Pbcn SnO₂ (100) slab model (α-PbO₂ prototype, 6 cation layers, no substrate), orientation given for a 4.7 × 5.7 × 5.2 Å bulk cell, each surface carrying 2 adsorbed HF per 30 Å² by PBEsol on r2SCAN+rVV10 geometries (remark: not checked against measurements) → surface energy (mean of both faces, relative to the crystal and free HF at 0 K) -0.60 J/m2, energy relative to the bulk rutile (P42/mnm) phase and free HF at 0 K -144.0 meV per cation, energy of the crystal that it was cut from relative to the bulk rutile (P42/mnm) phase 42.4 meV per cation, energy change from the bare film (per HF taken up, negative if favorable) -2.168 eV
O diffusion along the Σ9 (114)[1-10] symmetric tilt grain boundary in bcc Mo by r²SCAN (remark: this method missed its lab check) → energy of the substitutional O above the most stable state of O there 1.05 eV, energy of the interstitial O above the most stable state of O there 0.00 eV
complexation reaction [VO(OH)₃] + C₂H₄O₂ → [VO(C₂H₃O₂)(OH)₂(H₂O)] in water, ligand, in any protonation state: acetate by ωB97M-V/C-PCM//B3LYP-D4 with no outer waters (remark: not checked against measurements, and ωB97M-V/SMD's mean absolute error on binding constants is 8.1 log units) → log10 of the equilibrium constant at 25 °C -2.8
Hf₀.₅Zr₀.₅O₂:Nd (18.8 cat%) in the monoclinic P21/c phase with compensating V_O on 4.69% of sites, zero external stress, random alloy modelled by one Hf₁₃Zr₁₃Nd₆O₆₁ SQS by DFT-LDA (remark: not checked against measurements; a more distorted form of the stress-free monoclinic phase is lower) → mean optical permittivity 4.97
dissociative (e,2e) reaction of gas-phase SiHBr₂ leading to neutral SiBr₂ and the H⁺ ion by CCSD(T)//ωB97X-D3(BJ) (remark: not checked against measurements) → thermochemical threshold energy at 0 K 15.61 eV
single W adatom on one pseudomorphic layer of Au grown on Ru(0001) by r2SCAN+rVV10 (remark: not checked against measurements; the adatom is metastable, as it's lower once it enters or rearranges the surface; functionals disagree on its spin; the added element's arrangement is assumed) → hopping diffusion barrier in the easiest direction 0.131 eV, barrier for exchange with a surface atom 0.475 eV
gaseous AlMeBr2, name: dibromo(methyl)aluminium by ωB97M-V//ωB97X-D3(BJ) → Al 3p share of the extra electron's orbital in the relaxed anion 36 %, Al 3s share of the extra electron's orbital in the relaxed anion 29 %, Br 4p share of the extra electron's orbital in the relaxed anion 16 %, C 2p share of the extra electron's orbital in the relaxed anion 5 %, share of the extra electron's orbital in the relaxed anion that lies outside the free atoms' occupied shells 10 %, root-mean-square radius of the extra electron's orbital in the relaxed anion 2.2 Å
protonolysis reaction MoCl₄ + CH₃CH(CH₃)OH → Mo(CH₃CH(CH₃)O)Cl₃ + HCl in the gas phase by transition-state theory with Eckart tunneling on r2SCAN-D4//ωB97X-D3(BJ) (remark: the same calculation in ωB97M-V missed its lab check on rates; overstated, as the saddle lies below the reactants) → log10 of the rate constant in cm³ molecule⁻¹ s⁻¹ (100 °C, high-pressure limit) -12.7, log10 of the rate constant in cm³ molecule⁻¹ s⁻¹ (200 °C, high-pressure limit) -13.1, log10 of the rate constant in cm³ molecule⁻¹ s⁻¹ (300 °C, high-pressure limit) -13.4, log10 of the rate constant in cm³ molecule⁻¹ s⁻¹ (400 °C, high-pressure limit) -13.5
H segregated to the Σ75 (3 4̄ 0)/(2 1̄1 10) asymmetric grain boundary (52.2°) in fcc Ir, most stable arrangement found, 3.61 solute atoms per nm² by r²SCAN → shortest H-Ir distance 1.77 Å, mean Bader charge of the H solute atoms -0.09 e, mean Voronoi volume of the H solute atoms 10.9 Å³
HfBr4 adsorbed on amorphous HfO2 with 6.7 OH per nm², coverage 0.84 per nm², intact by RPBE-D3//r2SCAN+rVV10 (remark: not checked against measurements; one small patch, and a learned potential made the glass) → adsorption energy (negative if bound) -2.28 eV
clean (101̄0) surface of wurtzite ZnO, N atom (in C6H18HfN3; bonded to 2 C and Hf) of the adsorbed product of the step Hf(NMe2)4 → Hf(NMe2)3* + NMe2*, at a coverage of 0.75/nm² by r2SCAN+rVV10 (remark: the product may have lower forms) → shortest bond length N-C 1.44 Å, longest bond length N-C 1.45 Å, bond length N-Hf 2.04 Å, height above the adsorbate-free surface's top heavy atom 3.5 Å
rutile-phase TiO₂ containing 2 Al in place of Ti and 1 vacant O site per 8 formula units, lowest arrangement found, (100) film at 0% biaxial strain, space group Cm, the ideal rutile cell's axes by DFT-LDA (remark: not checked against measurements; undoped rutile TiO2 comes out much too soft; includes local shifts around the defects) → mean polar displacement of Ti along a 0.033 Å, mean polar displacement of Ti along b 0.033 Å, mean polar displacement of Ti along c 0.041 Å, ionic polarization from formal charges 11.5 μC/cm²
monoclinic P21/c ZrO₂ with 6.25% Sn substitution on the cation sublattice and 1.56% uncompensated vacancies on the O sublattice, zero external stress, random alloy modelled by one Zr₃₀Sn₂O₆₃ SQS by r2SCAN+rVV10 → effective coordination number of Sn 5.5, mean bond length of Sn 2.174 Å, effective coordination number of Zr 6.6, mean bond length of Zr 2.139 Å, effective coordination number of O 3.4, mean bond length of O 2.140 Å
Ru substituting for Ni in amorphous Ni₅₅W₄₅, arithmetic mean over sites by r²SCAN (remark: not checked against measurements; a learned potential made the glass; sites were chosen for an easy hop of the host's atom) → binding energy to a neighbouring Ni vacancy (positive if they attract) -0.01 eV
gas-phase dissociation W(vinyl)F5⁻ → WF5⁻ + C2H3 by ωB97M-V//ωB97X-D3(BJ) (remark: not checked against measurements) → dissociation energy at 0 K 3.06 eV
calcium-doped HfO₂ in the polar Pca2_1 phase, Ca on 3.12% of cation sites with compensating V_O on 1.56% of O sites, (001)-oriented film at +2% epitaxial strain, biaxial, one Hf₃₁CaO₆₃ special quasirandom structure, uniform switching through the t-phase by GGA-PBEsol (remark: not checked against measurements; the tetragonal structure is no minimum here, so the path may pass by others) → energy of the reversed state relative to the start, with the dopants left in place 11.3 meV per formula unit, spontaneous polarization (half the charge switched along c) 43.2 μC/cm²
complex of MoOF₄ with atomic hydrogen that precedes the gas-phase abstraction yielding MoOF₃ and HF, S = 1/2 by ωB97X-D3(BJ) → Mo-F distance (bond that the reaction breaks) 1.83 Å, Mo-F Mayer bond order (bond that the reaction breaks) 0.90, H-F distance (bond that the reaction forms) 3.50 Å, H-F Mayer bond order (bond that the reaction forms) 0.00
adsorbed tantalum cluster of 2 atoms on single-layer MoS₂, not reacted with the substrate by GGA-PBEsol (remark: the same calculation in r2SCAN+rVV10 missed its lab check; a much lower form may have been missed; rests on an intact structure that is metastable against reacting with the surface; the heaped form may be barely stable, or a saddle) → energy of the heaped or upright form less the flat-lying form 1.47 eV
gas-phase ion-pair formation e⁻ + Co(acac)2 → Co(acac)⁺ + acac⁻ + e⁻, acac: acetylacetonato by r2SCAN-D4//ωB97X-D3(BJ) (remark: not checked against measurements) → thermochemical threshold energy at 0 K 8.42 eV
tetragonal (P42/nmc) ZrO₂:Ba with Ba at a cation-site fraction of 3.12% and compensating V_O at an O-site fraction of 1.56%, on a (001) polar-phase template at +1% epitaxial strain, in its own energetically favored orientation, one Zr₃₁BaO₆₃ quasirandom configuration by GGA-PBEsol (remark: the same calculation in r2SCAN+rVV10 missed its lab check; the tetragonal cell is distorted, and is tetragonal only on average) → energy relative to the polar Pca21 film 26.9 meV per formula unit
La₂BiO₂ (I4/mmm, No. 139), at the r2SCAN equilibrium geometry by r²SCAN → ballistic conductance per area (across the (001) plane) 0.00870 ×10¹⁵ S/m², ballistic conductance per area (across the (100) plane) 0.283 ×10¹⁵ S/m², ballistic conductance per area (across the (110) plane) 0.367 ×10¹⁵ S/m², ballistic conductance per area (across the (101) plane) 0.272 ×10¹⁵ S/m², ballistic conductance per area (across the (111) plane) 0.360 ×10¹⁵ S/m²
Si₂₈B₆P₄O₇₅ glass (a borophosphosilicate with Si, B and P in the atomic proportions 14:3:2), reaction Si-O + H2 → Si-H + H-O of one molecule with one Si-O bond, single typical site: bond length 1.62 Å, Si under attack with 4 O neighbors, departing O with 2 Si neighbors and a bond angle of 136° by transition-state theory on r2SCAN+rVV10 (remark: not checked against measurements; the glass is a bond-switching model; no tunnelling or back reaction) → log10 of the prefactor in s⁻¹ (including the zero-point term, 25 °C) 11.8, log10 of the rate constant in s⁻¹ (once the molecule is beside the bond, 400 °C) -6.0, log10 of the rate per bond in s⁻¹ (in equilibrium with the gas at 1 bar, 400 °C) -12.9, log10 of the prefactor in s⁻¹ (including the zero-point term, 400 °C) 11.6, log10 of the rate constant in s⁻¹ (once the molecule is beside the bond, 900 °C) 1.3, log10 of the rate per bond in s⁻¹ (in equilibrium with the gas at 1 bar, 900 °C) -4.6
cubic BAs (F4̄3m, No. 216), Cl_As by r2SCAN with HSE06 band edges (remark: a lower state may be missing; such peaks were too low in GaN) → emission peak if radiative (electron capture at charge +1) 0.79 eV
Si₃₀B₈O₇₂ model of borosilicate glass with four B for every 15 Si, reaction B-O + NH3 → B-NH2 + H-O of one molecule with one B-O bond, one site chosen for a low-lying TS, bond length 1.36 Å, attacked B neighbors: 3 O, leaving O neighbors: 1 B + 1 Si, B–O–Si angle: 141° by transition-state theory on r2SCAN+rVV10 (remark: not checked against measurements; the glass is a bond-switching model; no tunnelling or back reaction) → log10 of the prefactor in s⁻¹ (including the zero-point term, 25 °C) 14.7, log10 of the rate constant in s⁻¹ (once the molecule is beside the bond, 400 °C) 3.6, log10 of the rate per bond in s⁻¹ (in equilibrium with the gas at 1 bar, 400 °C) 2.4, log10 of the prefactor in s⁻¹ (including the zero-point term, 400 °C) 13.7, log10 of the rate constant in s⁻¹ (once the molecule is beside the bond, 900 °C) 7.6, log10 of the rate per bond in s⁻¹ (in equilibrium with the gas at 1 bar, 900 °C) 3.6
zinc blende SiC, Y_C by r2SCAN with HSE06 band edges (remark: an unsure finite-size correction; less sure for a partly filled d or f shell; this method missed its lab check) → transition level above valence band (+4/+3) 0.36 eV, transition level below conduction band (+4/+3) 1.86 eV, transition level above valence band (+3/+2) 1.10 eV, transition level below conduction band (+3/+2) 1.13 eV
W(110) (clean) vs. a-SiO₂ (4.1 OH nm⁻²), initial uptake of AlCl3 with no inhibitor, precursor supplied at 10 Pa by transition-state theory on r2SCAN+rVV10 (no better than guessing on published processes) (remark: this method missed its lab check on sticking probabilities; first steps on ideal surfaces, not a film's selectivity; one patch of a glass that a learned potential made; the reference surface relaxed to a lower form; the slab has a lower form; this approach missed its lab check on selectivity; uptake on SiO2 may be too high; uptake on W(110) may be too high) → log10 of the uptake rate on W(110) over that on SiO2 (150 °C) 0.0, log10 of the uptake rate on W(110) over that on SiO2 (250 °C) 0.0, log10 of the uptake rate on W(110) over that on SiO2 (350 °C) 0.0
an isolated pair of neutral Tc and Hf atoms, lowest electronic state found, relative to the separate atoms by scalar-relativistic MP2 (remark: not checked against measurements; lacks spin-orbit coupling, which matters here; less sure, as one determinant describes the pair poorly; far from CCSD(T), as second order isn't enough) → interaction energy (1.4 Å apart) 18.76 eV, interaction energy (1.5 Å apart) 7.243 eV, interaction energy (1.6 Å apart) 0.350 eV, interaction energy (1.8 Å apart) -4.281 eV
WC (P6̄m2, No. 187), H at a vacancy trap on the C sublattice, H coordinated by 6 W and 8 C by r²SCAN → shortest H-W distance 2.24 Å, shortest H-C distance 2.83 Å, distance of H from the nearest ideal C site (a vacated one) 0.00 Å
interstitial N in a stack of a-Al₂O₃ between W(110) electrodes, O-enriched by 6.2 per nm², interface 1, 1.3 Å from the electrode's surface plane, 8.8×10¹³ /cm² by r²SCAN (remark: one site in one model; the defect moves or rebonds away from this site) → number of Bader electrons that the electrode gains from the defect -1.30, length of the N atom's shortest bond, to Al 1.86 Å, Bader charge of the N atom -1.72 e
surface decomposition of AlHF* to AlF* + H* on the Al termination of Al₃Ti(110) by RPBE//rev-vdW-DF2 (remark: this method puts whole depositions too far uphill) → reaction energy (each species adsorbed separately) 0.13 eV
Ni2Al3 (P-3m1), (01-11) surface, outer planes as cut: Al/Al/Ni/Al at depths of 0.0/1.1/1.4/1.9 Å, axes: 4.0 × 4.0 × 4.9 Å by r2SCAN+rVV10//rev-vdW-DF2 (remark: not checked against measurements) → work function 4.68 eV
Hf₀.₂₅Zr₀.₇₅O₂ in the monoclinic P21/c structure with 1.56% O-site vacancies, uncompensated, zero external stress, random alloy modelled by one Zr₂₄Hf₈O₆₃ SQS by DFT-LDA (remark: not checked against measurements) → energy relative to the polar Pca21 phase -35.0 meV per formula unit